[PET-OMAD-S (machine-learned potential)] WMoN2 (space group P3m1): min. optical phonon freq. at Γ (imag. as negative) = 91.87 1/cm